First-principles data

compound & case & functional & remark & stable charge across the gap of Si0.75Ge0.25 [e] \\
\hline
interstitial oxygen near the interface of SiO$_{2}$ with Si$_{0.75}$Ge$_{0.25}$(001) pseudomorphically strained to Si & 8.5 Å into the Si0.75Ge0.25 from interface 1, bonded to 2 Si at charge 0 & r2SCAN & one site in one model; shallow levels aren't counted & 0.00 \\
Ga on Si's site near the interface of pseudomorphic Si0.75Ge0.25 on Si(001) & 2.0 Å into the Si from interface 1, at a site bonded to 4 Si & r2SCAN & one site in one model; shallow levels aren't counted & -1 \\
a regular Hf atom (as a self-trapping site) near the interface of HfO2/SiO2 on Si0.75Ge0.25(001) strained to Si & 0.7 Å into the amorphous SiO2 from interface 2, the first interface of SiO2 with HfO2, at a site bonded to 5 O & HISS & one site in one model; shallow levels aren't counted & 0.00 \\